When CuMn2(PO4)2 (P-1) is calculated with r²SCAN+U, the net moment is 0.7 μB/atom.
When Y6IrO12 (R-3) is calculated with r2SCAN (remark: the magnetic order is undecided), the net moment is 0.2 μB/atom.
When RbGeIO6 (P312) is calculated with r2SCAN, the net moment is 0.0 μB/atom.
We ran r2SCAN on SnAs (Pm-3m) and found that its net moment is 0.0 μB/atom.
We ran HSE06+D3 on GeS2 (P42/nmc) and found that its net moment is 0.0 μB/atom.
When Zn3Mo2O9 (P21/m) is calculated with HSEsol, the net moment is 0.0 μB/atom.
We ran r²SCAN+rVV10 on ordered Ba0.25Sr0.75O (Pm-3m) and found that its net moment is 0.0 μB/atom.
We ran HSE06 on Sr3Al2O6 (I4/mmm) and found that its net moment is 0.0 μB/atom.
When Zr3As (P42/n) is calculated with r2SCAN, the net moment is 0.0 μB/atom.
We ran r2SCAN on CaMg4Au2 (P42/mnm) and found that its net moment is 0.0 μB/atom.
When AgZnGaSe3 (Cm) is calculated with HSE06, the net moment is 0.0 μB/atom.
We ran r2SCAN on inverse spinel MgIn2S4 (Imma) and found that its net moment is 0.0 μB/atom.
When LaTe3 (Cmcm) is calculated with r²SCAN+D4, the net moment is 0.0 μB/atom.
We ran r²SCAN+U on Ti2VO5 (C2/c) and found that its net moment is 0.0 μB/atom.
When Mg2GeSiP4 (I-4) is calculated with r2SCAN, the net moment is 0.0 μB/atom.
We ran r2SCAN on Ti2Mo3 (I4/mmm) and found that its net moment is 0.0 μB/atom.
We ran r2SCAN on Rb3Li2Sn9 (Immm) and found that its net moment is 0.0 μB/atom.
We ran HSE06 on K3AuS2 (R-3c) and found that its net moment is 0.0 μB/atom.
When La5CS4 (C2/m) is calculated with r2SCAN, the net moment is 0.0 μB/atom.
When ilmenite-type CoMnO3 is calculated with r2SCAN, the net moment is 0.0 μB/atom. Measurements on CoMnO3 (R-3) find a saturation moment per atom of 0.144 μB (ilmenite, extrapolated to 0 K and infinite field).
When AlNb3N4 (Pm-3m) is calculated with PBEsol, the net moment is 0.0 μB/atom.
When LiMgInO3 (Imm2) is calculated with r2SCAN, the net moment is 0.0 μB/atom.
We ran r²SCAN+D4 on Y2Te3 (Fddd) and found that its net moment is 0.0 μB/atom.
When SrAlSiN3 (P21) is calculated with r2SCAN, the net moment is 0.0 μB/atom.